Computed values

PBEsol predicts that Ga6P2As3Sb (Cm, monoclinic) has an enthalpy of formation of -0.28 eV/atom.